Calculated properties

Q: What does LDA give for KIrSe$_2$ in R-3m (remark: doubtful)?
A: The average electron effective mass is 0.29 m0.

Q: What does PBEsol give for NbWRu2Co4 in P4mm?
A: The calculated E$_{gap}$ is 0.00 eV.